Computed values

[r2SCAN+rVV10] KAg2NbBr8 (P-1): 3p orbital population per K atom (occupied states) = 6.0, normalized first moment of the occupied K 3p projected density of states about the VBM = -12.95 eV, 4d orbital population per Ag atom (occupied states) = 9.9, normalized first moment of the occupied Ag 4d projected density of states about the VBM = -2.54 eV, 4d orbital population per Nb atom (occupied states) = 3.6, 4p orbital population per Br atom (occupied states) = 5.4
[r2SCAN+rVV10] LiYNpS4 (Imma, orthorhombic): 4d orbital population per Y atom (occupied states) = 1.7, 6d orbital population per Np atom (occupied states) = 2.3, 5f orbital population per Np atom (occupied states) = 3.9, normalized first moment of the occupied Np 5f projected density of states about the VBM = -0.69 eV, 3p orbital population per S atom (occupied states) = 4.7, normalized first moment of the occupied S 3p projected density of states about the VBM = -2.00 eV
[r2SCAN+rVV10] C15H11FO (Cc, monoclinic): 2p orbital population per C atom (occupied states) = 2.8, normalized first moment of the occupied C 2p projected density of states about the VBM = -4.61 eV, 1s orbital population per H atom (occupied states) = 0.7, normalized first moment of the occupied H 1s projected density of states about the VBM = -5.62 eV, 2p orbital population per O atom (occupied states) = 4.6, normalized first moment of the occupied O 2p projected density of states about the VBM = -2.65 eV
[r2SCAN+rVV10] AgBi5S8 (F-43m): 4d orbital population per Ag atom (occupied states) = 9.8, normalized first moment of the occupied Ag 4d projected density of states about the VBM = -2.73 eV, 6s orbital population per Bi atom (occupied states) = 2.0, normalized first moment of the occupied Bi 6s projected density of states about the VBM = -9.90 eV, 6p orbital population per Bi atom (occupied states) = 2.1, 3p orbital population per S atom (occupied states) = 4.7
[r2SCAN meta-GGA] VGa (P4/mmm, tetragonal): 3d orbital population per V atom (occupied states) = 3.9, centroid of the occupied V 3d PDOS (EF = 0) = -2.05 eV, 4s orbital population per Ga atom (occupied states) = 1.1, centroid of the occupied Ga 4s PDOS (EF = 0) = -7.62 eV, 4p orbital population per Ga atom (occupied states) = 2.4, centroid of the occupied Ga 4p PDOS (EF = 0) = -4.00 eV
[r2SCAN meta-GGA] K2Sr(SO4)2 (R-3m): 3p orbital population per K atom (occupied states) = 6.0, normalized first moment of the occupied K 3p projected density of states about the VBM = -10.94 eV, 3p orbital population per S atom (occupied states) = 1.2, normalized first moment of the occupied S 3p projected density of states about the VBM = -5.73 eV, 2p orbital population per O atom (occupied states) = 5.0, normalized first moment of the occupied O 2p projected density of states about the VBM = -2.46 eV
[r2SCAN meta-GGA] Ba2Sr7Ca3 (P2/m, monoclinic): 5p orbital population per Ba atom (occupied states) = 6.0, centroid of the occupied Ba 5p PDOS (EF = 0) = -14.77 eV
[r2SCAN meta-GGA] Ca2Pd3PtGe4 (P-4m2, tetragonal): 4p orbital population per Ge atom (occupied states) = 3.0, centroid of the occupied Ge 4p PDOS (EF = 0) = -3.43 eV
[r2SCAN meta-GGA] ZrAuZn (P6_3/mmc, hexagonal): 4d orbital population per Zr atom (occupied states) = 3.4, centroid of the occupied Zr 4d PDOS (EF = 0) = -2.24 eV, 5d orbital population per Au atom (occupied states) = 9.6, centroid of the occupied Au 5d PDOS (EF = 0) = -5.35 eV, 3d orbital population per Zn atom (occupied states) = 9.9, centroid of the occupied Zn 3d PDOS (EF = 0) = -7.65 eV
[r2SCAN+rVV10] chlorothiazide form I (C7H6O4N3S2Cl): 2p orbital population per C atom (occupied states) = 2.7, normalized first moment of the occupied C 2p projected density of states about the VBM = -5.06 eV, 1s orbital population per H atom (occupied states) = 0.6, normalized first moment of the occupied H 1s projected density of states about the VBM = -6.66 eV, 2p orbital population per O atom (occupied states) = 4.8, normalized first moment of the occupied O 2p projected density of states about the VBM = -3.14 eV
[r2SCAN+rVV10] RbBaAs3 (C2/m, monoclinic): 4p orbital population per Rb atom (occupied states) = 6.0, normalized first moment of the occupied Rb 4p projected density of states about the VBM = -12.33 eV, 5p orbital population per Ba atom (occupied states) = 6.0, normalized first moment of the occupied Ba 5p projected density of states about the VBM = -13.69 eV, 4s orbital population per As atom (occupied states) = 1.7, normalized first moment of the occupied As 4s projected density of states about the VBM = -10.69 eV
[r2SCAN+rVV10] C9H15NOS (P-1): 2p orbital population per C atom (occupied states) = 2.9, normalized first moment of the occupied C 2p projected density of states about the VBM = -4.91 eV, 1s orbital population per H atom (occupied states) = 0.7, normalized first moment of the occupied H 1s projected density of states about the VBM = -5.34 eV, 2p orbital population per O atom (occupied states) = 4.8, normalized first moment of the occupied O 2p projected density of states about the VBM = -3.56 eV
[r2SCAN meta-GGA] MgHfF6 (Fm-3m): 5d orbital population per Hf atom (occupied states) = 1.4, normalized first moment of the occupied Hf 5d projected density of states about the VBM = -2.26 eV, 2p orbital population per F atom (occupied states) = 5.6, normalized first moment of the occupied F 2p projected density of states about the VBM = -1.33 eV
[r2SCAN meta-GGA] Ni4AgIn (F-43m, cubic): 5p orbital population per In atom (occupied states) = 2.5, centroid of the occupied In 5p PDOS (EF = 0) = -4.14 eV
[r2SCAN meta-GGA] Rb3IO5 (Cmcm, orthorhombic): 4p orbital population per Rb atom (occupied states) = 6.0, normalized first moment of the occupied Rb 4p projected density of states about the VBM = -9.27 eV, 5p orbital population per I atom (occupied states) = 1.5, normalized first moment of the occupied I 5p projected density of states about the VBM = -5.42 eV, 2p orbital population per O atom (occupied states) = 5.1, normalized first moment of the occupied O 2p projected density of states about the VBM = -1.96 eV
[r2SCAN meta-GGA] BaSr2F8 (Cm, monoclinic): 5p orbital population per Ba atom (occupied states) = 6.0, normalized first moment of the occupied Ba 5p projected density of states about the VBM = -8.37 eV, 2p orbital population per F atom (occupied states) = 5.6, normalized first moment of the occupied F 2p projected density of states about the VBM = -1.28 eV